According to r2SCAN, orthorhombic Ba<sub>2</sub>ZnS<sub>3</sub> (space group Pnma) has a compression modulus of 45 GPa. According to r2SCAN, hexagonal LaHgPb (space group P6<sub>3</sub>/mmc) has a compression modulus of 55 GPa. According to r2SCAN+rVV10, monoclinic ordered CuGaTe<sub>0.5</sub>Se<sub>1.5</sub> (space group C2) has a compression modulus of 68 GPa. At the r2SCAN+U level, ZrVO4 (space group C2/m) shows a compression modulus of 144 GPa. At the r2SCAN+rVV10 level, orthorhombic NbVO<sub>5</sub> (space group Pnma) shows a compression modulus of 109 GPa. According to r2SCAN, orthorhombic Pd<sub>8</sub>InBi<sub>2</sub> (space group Immm) has a compression modulus of 137 GPa. At the r2SCAN level, monoclinic LaNi<sub>2</sub>In<sub>2</sub> (space group C2/m) shows a compression modulus of 84 GPa. At the r2SCAN level, hexagonal BaZnGa (space group P-6m2) shows a compression modulus of 37 GPa. At the r2SCAN+U level, orthorhombic Co<sub>2</sub>(SeO<sub>3</sub>)F<sub>2</sub> (space group Pnma) shows a compression modulus of 81 GPa. At the r2SCAN level, HfTi2C3 (space group Immm) shows a compression modulus of 252 GPa. At the r2SCAN level, ScHfTi6N8 (space group Fm-3m) shows a compression modulus of 278 GPa. At the r2SCAN level, monoclinic K<sub>2</sub>ThMo<sub>3</sub>O<sub>12</sub> (space group C2/c) shows a compression modulus of 39 GPa. At the r2SCAN level, monoclinic Ga<sub>2</sub>AlAsTe<sub>3</sub> (space group Cm) shows a compression modulus of 40 GPa. According to PBEsol, cubic Mg<sub>2</sub>Ir<sub>6</sub>B (space group Fm-3m) has a compression modulus of 256 GPa. According to r2SCAN+rVV10, tetragonal SrPb<sub>2</sub>SnTe<sub>4</sub> (space group P4/mmm) has a compression modulus of 42 GPa. At the r2SCAN+rVV10 level, rhombohedral Sb<sub>4</sub>Se<sub>3</sub> (space group R-3m) shows a compression modulus of 36 GPa.